Simulation summary

cyclo[CCCHCHCH](ads) → CCHCHCHC(ads) on the Si-terminated (110) surface of Mo3Si; rev-vdW-DF2 (remark: this method missed its lab check); intrinsic activation energy of the surface step, from the adsorbed reactant 1.06 eV
CH4 dissociation to CH3 + H on Mo(110) with 5.3 preadsorbed CH3 per nm², 1.12 nm² of surface per periodic cell; rev-vdW-DF2 (remark: this method missed its lab check on clean surfaces' barriers; the barrier may be too high, as the path starts above the reactants' lowest state); intrinsic activation energy of the surface step, from the adsorbed reactant 1.06 eV; reverse activation barrier from the separately adsorbed products 1.03 eV; ETS relative to the gas-phase reactant 0.93 eV; transition-state destabilisation relative to the clean surface, both energies referenced to the gas (positive = less stable) 0.37 eV
reaction tmeda* → CH3N(CH3)CH2CHN(CH3)CH3* + H* on Al/Co-terminated CoAl(110), tmeda: tetramethylethylenediamine; r2SCAN+rVV10//rev-vdW-DF2 (remark: the same calculation in rev-vdW-DF2 missed its lab check; the barrier may be too low, as DFT didn't follow the whole path; the slab's lower magnetic state isn't used); intrinsic activation energy of the surface step, from the adsorbed reactant 0.34 eV; ETS relative to the gas-phase reactant -1.06 eV
the reaction BH2N(C(CH3)(NCH(CH3)2))(CH(CH3)2)* → iPr-amd* + BH2* on Co(0001), iPr-amd: N,N'-diisopropylacetamidinate; RPBE//rev-vdW-DF2 (remark: the reactant is unbound in this method, so this means little); intrinsic activation energy of the surface step, from the adsorbed reactant 1.03 eV
decomposition of surface-bound CH2C(O)O to surface-bound CHC(O)O and hydrogen adatom on Rh(211); RPBE//rev-vdW-DF2; intrinsic activation energy of the surface step, from the adsorbed reactant 0.91 eV
the reaction Ta(CH3)4Cl* → Ta(CH3)3Cl* + CH3* on Al-terminated Al3Ta(110); optB88-vdW//rev-vdW-DF2 (remark: the same calculation in rev-vdW-DF2 missed its lab check; the barrier may be too low, as DFT didn't follow the whole path); intrinsic activation energy of the surface step, from the adsorbed reactant 0.03 eV
reaction SiClI2(a) → SiClI(a) + I(a) on IrSi(011), Si termination, b < a < c axis convention; optB88-vdW//rev-vdW-DF2 (remark: the same calculation in rev-vdW-DF2 missed its lab check); intrinsic activation energy of the surface step, from the adsorbed reactant 0.02 eV
cyclo[CH2CH2CH2CH2CH2CH2]_ads → cyclo[CH2CH2CH2CH2CH2CH]_ads + H_ads at the ruthenium (10-11) surface; optB88-vdW//rev-vdW-DF2 (remark: the same calculation in rev-vdW-DF2 missed its lab check); intrinsic activation energy of the surface step, from the adsorbed reactant 0.65 eV; ETS relative to the gas-phase reactant -0.18 eV
the reaction CH3NCH2* → CH3NCH* + H* on Ru/Si-terminated CsCl-type RuSi(110); RPBE//rev-vdW-DF2; intrinsic activation energy of the surface step, from the adsorbed reactant 0.51 eV; ETS relative to the gas-phase reactant 0.27 eV
CCCC(C)O* → CCCCC* + O* on the Al-terminated θ-CuAl2(001) surface; RPBE//rev-vdW-DF2 (remark: the surface itself rearranges); intrinsic activation energy of the surface step, from the adsorbed reactant 0.77 eV
dissociation of MoOI2* into MoOI* and I* on Si-terminated hexagonal MoSi2(10-11); optB88-vdW//rev-vdW-DF2 (remark: the same calculation in rev-vdW-DF2 missed its lab check; the barrier may be too low, as DFT didn't follow the whole path); intrinsic activation energy of the surface step, from the adsorbed reactant 0.73 eV
CH2NC(CH3)NC* → CHNC(CH3)NC* + H* on Co/Si-terminated CoSi(100); optB88-vdW//rev-vdW-DF2 (remark: the same calculation in rev-vdW-DF2 missed its lab check); intrinsic activation energy of the surface step, from the adsorbed reactant 0.82 eV
I atom transfer from adsorbed SiICH3 to the Si-terminated (112) surface of tetragonal WSi2, leaving SiCH3*; r2SCAN+rVV10//rev-vdW-DF2 (remark: the same calculation in rev-vdW-DF2 missed its lab check; the saddle is mainly another motion than the bond's breaking); intrinsic activation energy of the surface step, from the adsorbed reactant 0.18 eV
surface decomposition of AlF3* to AlF2* + F* on the Al termination of Al3Ti(110); RPBE//rev-vdW-DF2; intrinsic activation energy of the surface step, from the adsorbed reactant 0.63 eV; ETS relative to the gas-phase reactant -0.95 eV
C2H5* → C2H4* + H* on Ni/Si-terminated NiSi(111); rev-vdW-DF2 (remark: this method missed its lab check); intrinsic activation energy of the surface step, from the adsorbed reactant 1.52 eV
reaction AlH3(N(CH3)3)* → AlH3* + N(CH3)3* on Al/Ni-terminated NiAl(110) precovered with 22.4 Ni per nm², 0.94 nm² of surface per periodic cell; r2SCAN+rVV10//rev-vdW-DF2 (remark: the same calculation in rev-vdW-DF2 missed its lab check on clean surfaces' barriers; a bond is so stretched that an adsorbate may be little more than its pieces; may include the slab's own magnetism; an adsorbed state may be short-lived; it may split as it lands; the barrier may be far too high, as the path may not begin at the reactant's lowest pose; only an estimate, as no saddle converged); intrinsic activation energy of the surface step, from the adsorbed reactant 1.15 eV
decomposition of surface-bound AlHCl to surface-bound AlH and chlorine adatom on Ir(111); RPBE//rev-vdW-DF2 (remark: a bond is so stretched that an adsorbate may be little more than its pieces; the barrier may be far too high, as the path may not begin at the reactant's lowest pose); intrinsic activation energy of the surface step, from the adsorbed reactant 1.65 eV
reaction CH3CC(a) → CH2CC(a) + H(a) on PtSi(011), Si termination, b < a < c axis convention; r2SCAN+rVV10//rev-vdW-DF2 (remark: the same calculation in rev-vdW-DF2 missed its lab check); intrinsic activation energy of the surface step, from the adsorbed reactant 1.26 eV
reaction Mo(N(CH3)2)2(NH)* → Mo(HN(CH3)2)(N(CH3)2)N* on Mo/N-terminated β-Mo2N(001); optB88-vdW//rev-vdW-DF2 (remark: the same calculation in rev-vdW-DF2 missed its lab check); intrinsic activation energy of the surface step, from the adsorbed reactant 1.51 eV
surface decomposition of SiH2F2* to SiHF2* + H* on the Si termination of NbSi2(10-12); r2SCAN+rVV10//rev-vdW-DF2 (remark: the same calculation in rev-vdW-DF2 missed its lab check); intrinsic activation energy of the surface step, from the adsorbed reactant 0.09 eV; ETS relative to the gas-phase reactant -0.87 eV
decomposition of surface-bound CH3I to surface-bound CH3 and iodine adatom on Cu(111); r2SCAN+rVV10//rev-vdW-DF2 (remark: the same calculation in rev-vdW-DF2 missed its lab check); intrinsic activation energy of the surface step, from the adsorbed reactant 0.44 eV; ETS relative to the gas-phase reactant -0.32 eV
the reaction SiN* → N* + Si* on Si-terminated MnP-type RhSi(011) (axes b < a < c); rev-vdW-DF2 (remark: this method missed its lab check); intrinsic activation energy of the surface step, from the adsorbed reactant 1.26 eV
the reaction CCHCHCCC* → CCHCHC* + C2* on Al/Ir-terminated IrAl(110); RPBE//rev-vdW-DF2; intrinsic activation energy of the surface step, from the adsorbed reactant 1.77 eV
surface reaction Ni(CH2CHCH2)2* → Ni(CH2CHCH2)(CH2CHCH)* + H* on the Ni-terminated δ-Ni2Si(100) surface (axes b < a < c); optB88-vdW//rev-vdW-DF2 (remark: the same calculation in rev-vdW-DF2 missed its lab check); intrinsic activation energy of the surface step, from the adsorbed reactant 0.62 eV; ETS relative to the gas-phase reactant -2.10 eV
splitting of chemisorbed SiI2 into adsorbed SiI and an iodine adatom on Si-terminated C54-type TiSi2(111); RPBE//rev-vdW-DF2; intrinsic activation energy of the surface step, from the adsorbed reactant 0.35 eV; ETS relative to the gas-phase reactant -1.00 eV
the reaction AlH3* → AlH2* + H* on Al/Rh-terminated RhAl(110); r2SCAN+rVV10//rev-vdW-DF2 (remark: the same calculation in rev-vdW-DF2 missed its lab check); intrinsic activation energy of the surface step, from the adsorbed reactant 0.03 eV; ETS relative to the gas-phase reactant -3.69 eV
elementary step Ni(NO)* → Ni* + NO* on the Si-terminated NiSi2(111) slab; RPBE//rev-vdW-DF2; intrinsic activation energy of the surface step, from the adsorbed reactant 0.79 eV
H loss from CH3NH2* to give CH3NH* and H* on the N-terminated (10-11) facet of epsilon-TaN; optB88-vdW//rev-vdW-DF2 (remark: the same calculation in rev-vdW-DF2 missed its lab check); intrinsic activation energy of the surface step, from the adsorbed reactant 0.86 eV; ETS relative to the gas-phase reactant -1.08 eV